DFT results

When heavily doped InP (F-43m) with 1.56% substitution of P by Te ([Te] = 3.1×10²⁰ cm⁻³) (neutral dopant repeated periodically, cell clamped at the dopant-free r2SCAN+rVV10 lattice, SO coupling ignored) is calculated with LAK on r²SCAN geometries (remark: not checked against measurements), the number of free electrons per dopant is 1.
When an interstitial H atom complexed with a N dopant on an O site (H<sub>i</sub>–N<sub>O</sub>) in monoclinic zirconium oxide (No. 14) (charge -1, spin 1/2, on the O site with 3 Zr at a mean 2.09 Å, about C1 symmetry, nucleus: Zr with 7 O at 2.03 to 2.28 Å, 3.35 Å from the atom with the most spin) is calculated with PBEsol on HSE06 geometries (remark: hardly checked against measurements for such a metal; this charge is never the stable one; the orbital term is left out, and may be large; the isotropic part lacks core polarization), the axial ⁹¹Zr hyperfine coupling b (A∥ = a + 2b) is -1.90 MHz.
We ran r2SCAN meta-GGA on an O atom (bonded to 2 Ga and 1 Zn; 3.13 Å from the defect) at an O vacancy holding one H (charge -1; as H on metal; the missing O was bonded to 1 Ga and 3 Zn; nearest metals Ga at 1.7 Å, Zn at 2.0 Å, Zn at 2.7 Å, Zn at 3.1 Å and Zn at 3.2 Å) in amorphous In-Ga-Zn oxide (In:Ga:Zn = 1:3:6) (remark: not checked against measurements; a learned potential made the glass; it may ionize in a larger cell; metals trap two of the electrons, and in HSE06 such forms are almost never as stable as charge +1; without the cell's charged background, about 0.2 eV higher per unit of positive charge; with the core hole its sign may differ) and found that its initial-state O 1s binding-energy shift (relative to its element's mean in the defect-free film) is 0.13 eV and its initial-state O 1s binding-energy shift (relative to the same atom without the defect) is 0.12 eV.
When an isolated pair of neutral B and Rb atoms (lowest electronic state found, spin-unrestricted) is calculated with scalar-relativistic r²SCAN, the net number of unpaired spins (0.125 Å apart) is 4, the net number of unpaired spins (0.15 Å apart) is 4, the net number of unpaired spins (0.2 Å apart) is 4, the net number of unpaired spins (0.25 Å apart) is 4, the net number of unpaired spins (0.3 Å apart) is 2 and the net number of unpaired spins (0.35 Å apart) is 2.
We ran RPBE//r²SCAN+rVV10 on the etch step (*O)Si(CH3)3 + H2O(g) → *OH + Si(CH3)3(OH)(g) (H2O breaking the last Si-O back bond) on trimethylsilylated α-cristobalite SiO<sub>2</sub>(101) with 2.4 OSiMe3 and 2.4 OH per nm² (surface area of 1.63 nm² per cell) (remark: not checked against measurements) and found that its adsorption energy before reaction (negative if bound) is -0.36 eV, its reaction energy (from the separated reactants to the separated products) is -1.03 eV, its reaction energy (from the separated reactants to the adsorbed products, before desorption) is -1.01 eV and its desorption energy of the gaseous product is -0.01 eV.
We ran CCSD(T)//ωB97X-D3(BJ) on the gas-phase dissociative ionization e⁻ + MoOS2 → MoOS⁺ + S + 2 e⁻ (remark: not checked against measurements; some of this molecule's thresholds have a large triples correction; spin-contaminated) and found that its thermochemical threshold energy at 0 K is 12.48 eV.
We ran DD-r²SCAN on interstitial N in monoclinic HfO2 (P21/c) (net spin 1 μB at charge -2 and 0 μB at charge -3) (remark: one charge is never the lowest (negative U); the same atoms are lower as another defect) and found that its mass-weighted displacement ΔQ between the charge states (-2/-3) is 7.49 amu^½ Å and its largest displacement of an atom between the charge states (-2/-3) is 0.46 Å.
We ran ωB97M-V//ωB97X-D3(BJ) on the dissociative (e,2e) ionization of gas-phase HfCl(OH) to OH⁺ and neutral HfCl (remark: not checked against measurements; the spin-orbit correction may lower a closed shell slightly too much) and found that its thermochemical threshold energy at 0 K is 18.74 eV.